DFT-HSE06 gives migration of the La interstitial in orthorhombic yttrium fluoride (space group Pnma, orthorhombic) (3+ charge state) (remark: In r2SCAN a form with the displaced host atom further from the guest, or the host further rearranged, lies up to 0.4 eV below the lowest compact form) a migration energy barrier E_m parallel to the (1 0 0) plane of 1.88 eV.

DFT-r2SCAN predicts that a (001) slab of tetragonal MnFeAs (space group P4/nmm, tetragonal) (top layer Mn, then As) has a vacuum work function of 3.43 eV.

DFT-HSE06 predicts that a random mixed crystal of BexV1−xSe (x = 0.967) (space group F-43m, cubic) has a calculated bandgap of 2.11 eV.

DFT-r2SCAN predicts that a (101) slab of Sr3Cu2Fe2O5S2 (space group I4/mmm, tetragonal) (top layer FeO, then O, from the bulk band edges) has a conduction band minimum below the vacuum level of 3.78 eV.